{"formula": "Ir", "sg": "Fm-3m", "case": "pair of substitutional aluminum atoms on the Ir sublattice, 108-site supercell, 3.83 Å apart, on lattice sites 3.85 Å apart, sharing 4 host neighbours", "xc": "r²SCAN", "change in total relaxation volume on association of the two defects [Å³]": 0.1, "maximum host-atom displacement [Å]": 0.01, "q_Bader(Al) [e]": 2.24, "closest Al-Ir contact [Å]": 2.71, "displacement of Al from the ideal lattice site [Å]": 0.01}
{"formula": "gas-phase ligand-exchange reaction TiF₄ + SiH₂Cl₂ → TiHF₃ + SiHCl₂F", "xc": "transition-state theory with Eckart tunneling on r2SCAN-D4//ωB97X-D3(BJ)", "remark": "not checked against measurements", "log10 of the bimolecular rate constant in cm³/(molecule·s) at 100 °C (high-pressure limit)": -26.8, "log10 of the bimolecular rate constant in cm³/(molecule·s) at 200 °C (high-pressure limit)": -24.2, "log10 of the bimolecular rate constant in cm³/(molecule·s) at 300 °C (high-pressure limit)": -22.5, "log10 of the bimolecular rate constant in cm³/(molecule·s) at 400 °C (high-pressure limit)": -21.2}
{"formula": "hafnium nitride HfN", "sg": "Fm-3m", "case": "diffusion of interstitial manganese", "xc": "optB86b-vdW on r2SCAN geometries", "remark": "not checked against measurements", "migration barrier in all three dimensions [eV]": 0.72, "E_sol of Mn at the highest saddle point (μ_Mn = E_bulk) [eV]": 7.96}
{"formula": "amorphous In-Ga-Zn oxide (In:Ga:Zn = 4:2:3)", "case": "O atom (of a hydroxyl; neighbours In at 2.14 Å (which has 6 O), In at 2.18 Å (6 O), In at 2.22 Å (6 O); H at 1.020 Å; 1.02 Å from the defect) at interstitial H (charge -1; as a hydroxyl; nearest metals Zn at 2.4 Å, Zn at 2.6 Å, Ga at 2.7 Å, In at 2.8 Å and In at 2.8 Å)", "xc": "r²SCAN", "remark": "not checked against measurements; a learned potential made the glass; metals trap two of the electrons, and in HSE06 such forms are almost never as stable as charge +1; without the cell's charged background, about 0.2 eV higher per unit of positive charge; with the core hole its sign may differ", "O 1s BE shift (initial state only) vs. mean O BE of the defect-free film [eV]": 0.40, "initial-state O 1s core-level binding energy shift relative to the same atom in the defect-free structure [eV]": 0.70}
{"formula": "electron-attachment-induced CH₂ loss from gas-phase CH₂CN giving CN⁻", "case": "parent molecule: cyanomethyl radical", "xc": "PBE0-D3(BJ)//ωB97X-D3(BJ)", "remark": "not checked against measurements", "0 K thermochemical threshold energy [eV]": 2.24}
{"formula": "SiC", "sg": "P6₃mc", "case": "3SSF (9,3) on (0001), 6H polytype, Zhdanov numbers counted towards the Si face", "xc": "r²SCAN", "remark": "not checked against measurements", "fault energy per unit area [mJ/m²]": 5.9}
{"formula": "sapphire (Al₂O₃)", "case": "iridium-on-aluminum substitution, net spin 1 μB at charge -1 and 2 μB at charge -2", "xc": "HISS", "remark": "one charge is never the lowest (negative U); the spin is unsure; from an extrapolated curve; such barriers missed their lab check, and real ones can be far lower", "Marcus electron-capture barrier, q = -1 [eV]": 0.01}
{"formula": "aqueous half-reaction [MoOF3(OH)(H2O)] + H⁺ + e⁻ ⇌ [MoOF3(H2O)2]", "xc": "LC-ωPBE-D3(BJ)/SMD//B3LYP-D4 with no outer waters", "remark": "the same calculation in ωB97M-V/SMD missed its lab check; the method's mean absolute error on like measurements is 0.44 V", "standard reduction potential vs. SHE [V]": 0.89}
{"formula": "binding of neutral C₂H₂O₄ to [Sn(OH)₄(H₂O)₂] in water yielding [Sn(C₂O₄)(OH)₂(H₂O)₂] and 2 H₂O", "case": "ligand, in any protonation state: oxalate", "xc": "r2SCAN-D4/SMD//B3LYP-D4 with 12 explicit outer waters", "remark": "not checked against measurements, and ωB97M-V/SMD's mean absolute error on binding constants is 1.8 log units", "logarithm of the equilibrium constant (log_10 K) at 25 °C": 6.0}
{"formula": "clean Rh(111)", "case": "surface Rh atom (bonded to 9 Rh, and to Mo of the adsorbate; 0.1 Å below the adsorbate-free surface's top heavy atom) beside the adsorbed product of the step MoCl5 → MoCl4* + Cl*, coverage 1.01 per nm²", "xc": "r2SCAN+rVV10", "remark": "the product may have lower forms", "smallest bonded Rh–Rh distance [Å]": 2.58, "maximum Rh–Rh bond length [Å]": 2.74, "d(Rh–Mo_ads) [Å]": 2.30}
{"formula": "gaseous GeMe(OH)2", "case": "name: dihydroxo(methyl)germanium", "xc": "ωB97X-D3(BJ)", "interatomic distance d(Ge-C) [Å]": 1.964, "shortest centre–ligand Ge–O bond distance [Å]": 1.781, "longest center-to-ligand Ge–O distance [Å]": 1.798, "smallest angle between Ge–C and Ge–O bonds at the same Ge atom [°]": 104, "θ_max(C–Ge–O) [°]": 111, "oxygen–germanium–oxygen angle [°]": 103}
{"formula": "the aqueous reaction SiF3(CH3) + S(O)2(OH)(OOH) → SiF3(OCH3) + H2SO4", "case": "undissociated molecules at 1 mol/L in pure water, no explicit solvent", "xc": "ωB97M-V/SMD//B3LYP-D4", "remark": "checked against only a few measurements", "ΔG at 25 °C [kJ/mol]": -328.6, "Δ_rE (electronic) [kJ/mol]": -336.3}
{"formula": "gaseous Ni(CO)2(N2)", "case": "name: dicarbonyl(dinitrogen)nickel", "xc": "ωB97M-V//ωB97X-D3(BJ)", "Ni 3d contribution to the hole orbital after ionisation without geometry relaxation [%]": 78, "C 2p contribution to the hole orbital after ionisation without geometry relaxation [%]": 5, "N 2p contribution to the hole orbital after ionisation without geometry relaxation [%]": 5, "C 2s contribution to the hole orbital after ionisation without geometry relaxation [%]": 4, "√⟨r²⟩ of the orbital emptied upon vertical ionization [Å]": 1.2}
{"formula": "Cp adsorbed on Al/Ni-terminated NiAl(110) precovered with 6.4 Al(CH3) per nm²", "case": "0.94 nm² cell", "xc": "RPBE//rev-vdW-DF2", "remark": "the same calculation in rev-vdW-DF2 missed its lab check on clean surfaces", "E_form using CH₄ gas and H₂ gas as references [eV]": 7.92}
{"formula": "R3m-phase InGaZnO₄ doped on the In site at Nb/(Nb + In) = 25 at.% (3.1×10²¹ Nb atoms/cm³)", "case": "crystal with Ga and Zn in separate layers, periodic array of neutral dopants, at the undoped r2SCAN lattice, site symmetry 3m, no spin-orbit coupling", "xc": "r²SCAN", "remark": "not checked against measurements; another form is close in energy, and other methods may prefer it; dopant states pin the Fermi level, so the carrier count is an estimate", "rigid-band E_F − E_CBM of the pure host at equal electron concentration [eV]": 1.302, "g(E_F) of the undoped host in the rigid-band model at equal electron concentration [per eV per cm³]": 2e+21}
{"formula": "aqueous cleavage of the Si-Si bond of SiH2-SiH2 in the ring SiH2(SiH2)4 (a cluster model of amorphous silicon) by F⁻", "case": "3 further explicit waters, etchant at 1 mol/L, associative path", "xc": "r2SCAN-D4/SMD//B3LYP-D4", "remark": "this method missed its lab check", "product-complex free energy at 25 °C, referenced to the free reactants [kJ/mol]": -28.1}
{"formula": "α-cristobalite SiO2(101) with 4.9 single silanols per nm²", "case": "reaction O-WF5* + AlHMe2 → O-WHF4* + AlMe2F (ligand swap with a co-reactant; following O-H* + WF6 → O-WF5* + HF; the grafted W is bonded to one O of the surface), 1.63 nm² cell", "xc": "RPBE//r2SCAN+rVV10", "remark": "not checked against measurements", "activation energy from the adsorbed state [eV]": 0.82, "E_TS − E(separated reactants) [eV]": 0.31, "energy barrier of the reverse surface reaction, from adsorbed products [eV]": 1.03, "overall energy barrier including desorption (largest rise from any state to a later one) [eV]": 0.82}
{"formula": "AlN(0001) with 75% NH₂ and 25% NH₃ on the top-layer Al sites", "case": "F atom (bonded to Al of the surface; accepting 2 H bonds from N) of reacted HF (split into F (on Al) and H (on N)), coverage 1.00 per nm²", "xc": "HSE06 ΔSCF on r2SCAN+rVV10 geometries", "remark": "not checked against measurements; the slab has an unscreened polarization field; other products may be lower", "F 1s XPS chemical shift referenced to the F atom bonded to H in the free HF molecule [eV]": -5.51}
{"formula": "amorphous RuO₂ film on Ru(0001) bearing 3.8 OH/nm² (model of the native oxide on Ru)", "case": "RuO4 adsorbed, 1.57 nm² cell", "xc": "rev-vdW-DF2//r2SCAN+rVV10", "remark": "not checked against measurements; a structure isn't fully relaxed; includes a rearrangement of the surface; its electronic state is in doubt; one patch of a glass that a learned potential made", "non-dissociative adsorption energy (negative if bound) [eV]": -1.70}
{"formula": "the reaction CH3I* → CH3* + I* on Ru/Si-terminated CsCl-type RuSi(110)", "xc": "rev-vdW-DF2", "remark": "this method missed its lab check", "activation energy (E_a) relative to the adsorbed reactant state [eV]": 0.87, "saddle-point energy with respect to the gaseous reactant [eV]": 0.03}
{"formula": "reactant complex (RC) for the ligand-exchange reaction MoI₄ + Si₂H₆ → MoHI₃ + SiH₃SiH₂I in the gas phase", "case": "triplet", "xc": "PW6B95-D3(BJ)//ωB97X-D3(BJ)", "remark": "not checked against measurements", "298 K enthalpy referenced to the isolated reactants [kJ/mol]": -17.2}
{"formula": "Al-doped tetragonal (P42/nmc) HfO₂ with Al on 6.25% of cation sites and compensating vacancies on 1.56% of O sites", "case": "clamped to the polar phase's (111) plane at -2% biaxial strain, in its own lowest orientation, one quasi-random Hf30Al2O63 cell", "xc": "LDA", "remark": "not checked against measurements; the tetragonal cell is distorted, and is tetragonal only on average", "direction-averaged optical permittivity": 5.02}
{"formula": "neutral O atom interacting with a neutral Bi atom in vacuum", "case": "lowest electronic state found, relative to the separate atoms", "xc": "scalar-relativistic CCSD(T)", "remark": "not checked against measurements; lacks spin-orbit coupling, which matters here", "two-body interaction energy at 0.9 Å separation [eV]": 134.4, "two-body interaction energy at 1 Å separation [eV]": 84.38, "two-body interaction energy at 1.1 Å separation [eV]": 51.95, "two-body interaction energy at 1.2 Å separation [eV]": 30.21, "two-body interaction energy at 1.3 Å separation [eV]": 16.31, "two-body interaction energy at 1.4 Å separation [eV]": 7.618}
{"formula": "activated complex in the gas-phase abstraction reaction of WF₅ with atomic hydrogen that yields WF₄ and HF", "case": "singlet path", "xc": "ωB97X-D3(BJ)", "remark": "spin-contaminated", "distance between the W and F atoms of the bond being broken [Å]": 1.94, "W-F Mayer bond order (breaking bond)": 0.78, "forming H–F bond length [Å]": 1.42, "Mayer bond order (MBO) of the H–F bond being formed": 0.18}
{"formula": "neutral Se atom interacting with a neutral I atom in vacuum", "case": "lowest electronic state found, classical scattering by the repulsive part of the potential, by centre-of-mass energy", "xc": "scalar-relativistic PBE0", "remark": "not checked against measurements", "transport cross section at 100 eV [Å²]": 5.19, "transport cross section at 300 eV [Å²]": 3.21, "transport cross section at 1000 eV [Å²]": 1.77, "transport cross section at 3000 eV [Å²]": 0.923}
{"formula": "lithium niobium oxide LiNbO₃", "sg": "R3c", "case": "LiNbO3-type structure, in shear on (01-12) along [0-111], other stresses relaxed", "xc": "r²SCAN", "ΔV/V_0 at shear strain γ = 1.4% [%]": -0.1, "ΔV/V_0 at shear strain γ = 3.5% [%]": -0.1, "ΔV/V_0 at shear strain γ = 7% [%]": -0.1, "ΔV/V_0 at shear strain γ = 10.5% [%]": 0.1, "ΔV/V_0 at shear strain γ = 14% [%]": 0.8, "ΔV/V_0 at shear strain γ = 15.8% [%]": 1.6}
{"formula": "free-standing brookite TiO₂(100) slab with 6 cation layers", "case": "indexed on a 9.2 × 5.4 × 5.1 Å cell, with 1 HCl taken up on each face per 28 Å² cell", "xc": "HSE06 on r2SCAN+rVV10 geometries", "remark": "not checked against measurements; these methods wrongly put other TiO2 phases below rutile", "energy above the bulk rutile polymorph (P42/mnm) plus free HCl at 0 K [meV per cation]": 64.3, "bulk energy of the corresponding polymorph with respect to rutile (P42/mnm) [meV per cation]": -41.7}
{"formula": "glassy Sc₂O₃", "case": "reaction Sc-O + H2O → Sc-OH + H-O of one molecule with one Sc-O bond, at one 2.31 Å bond picked as typical, with the attacked Sc bonded to 7 O, and the leaving O to 4 Sc at angles of 90°, 100° and 132° to the bond", "xc": "r2SCAN+rVV10", "remark": "a learned potential made the glass; other bonds change too; rough, as the saddle's unstable mode wasn't resolved; a higher saddle may lie on the way", "zero-point energy correction to the transition-state energy relative to the free gas and the empty glass [eV]": 0.07}
{"formula": "breakdown of Al(CH₂CHCH₂)(C₂H₅)₂ already adsorbed on Al/Rh-terminated RhAl(110) into Al(CH₂CHCH₂)(C₂H₅)* and C₂H₅*", "xc": "harmonic transition-state theory on r2SCAN+rVV10//rev-vdW-DF2", "remark": "the same calculation in rev-vdW-DF2 missed its lab check on barriers", "lg(k_fwd/s⁻¹) at 200 °C": 10.8, "lg(k_fwd/s⁻¹) at 300 °C": 11.3, "lg(k_fwd/s⁻¹) at 400 °C": 11.7, "log10 of the reaction probability per incident gas molecule at 300 °C": 0.0}
{"formula": "La_Hf–V_O complex at the 180° (010) domain wall in orthorhombic Pca2_1 HfO₂", "case": "with the tetragonal pattern reversed and the polar layers in register, which is locally Pbca, charge +1, defect at (0, 0, 0) and (-0.25, -0.25, -0.25) of the non-polar parent's cell, 3-fold O site, one defect per 53 Å² of wall, wall moving with oxygen crossing the cation plane", "xc": "r2SCAN on r2SCAN+rVV10 geometries", "remark": "not checked against measurements", "intrinsic domain-wall motion barrier (no defect) for the same wall area [eV]": 0.856}
{"formula": "single Pt atom on freestanding pristine monolayer 1T-HfS₂", "xc": "r2SCAN+rVV10", "remark": "this method missed its lab check", "adsorption energy at the most stable site, relative to the isolated atom (positive = bound) [eV]": 4.63, "relative energy of the deepest site (zero: Pt atom in its bulk) [eV]": 1.48}
{"formula": "isolated K atom on a suspended pristine 1H-NbS₂ monolayer", "xc": "RPBE on rev-vdW-DF2 geometries", "remark": "the same calculation in r2SCAN+rVV10 missed its lab check", "adsorption energy at the most stable site, relative to the isolated atom (positive = bound) [eV]": 3.16, "saddle-point energy for permeation relative to the free atom [eV]": 4.44}